## TiTaBi (P4/nmm)
DFT-r2SCAN results
mass density: 12.31 g/cc
mean nearest-neighbor separation: 2.892 angstrom
unit-cell parameter a: 3.605 angstrom
c lattice constant: 9.090 angstrom
avg. distance from Ta to its 10 NNs: 2.996 angstrom

## Ta2AsP (Imm2), 3 + 3 superlattice
DFT-PBEsol results
V/N: 16 Å³ per atom

## LaZrCo2Ge2 (P-3m1)
DFT-PBEsol results
enthalpy of formation: -0.7 eV/atom

## chalcopyrite ZnSiP2 (I-42d)
DFT-r2SCAN results
directional harmonic mean hole mass ⟨1/m_h*⟩⁻¹: 0.296 m_e
experiment: hole mass = 0.4 m_e

## hexagonal Gd2Ni2SnGe (P-6m2), 1 + 1 superlattice
PET-OMat-S (machine-learned potential) results
V/N: 20 Å³ per atom

## hexagonal ScCuSi (P6_3/mmc)
DFT (LDA) results
average DOS within approximately ±0.4 eV of the Fermi level: 0.500 states/eV per atom

## tetragonal TaNbCo6 (P4/mmm), 1 + 1 superlattice
PET-OMat-S (machine-learned potential) results
bulk modulus B_0: 212 GPa

## bcc Ag
rSCAN results
average DOS within approximately ±0.4 eV of the Fermi level: 0.267 states/eV per atom